DFT results

According to Meep, on r²SCAN+rVV10, TcAl3 (space group Immm) (gap: HSE06, wavelength: 365, period: 100, width: 30, height: 200) has a TM transmittance of the wire-grid polarizer at 365 nm of 52 %. According to Meep, on r²SCAN, NbGeAs (space group No. 129) (gap: HSE06, wavelength: 365, period: 100, width: 30, height: 200) has a TM transmittance of the wire-grid polarizer at 365 nm of 47 %.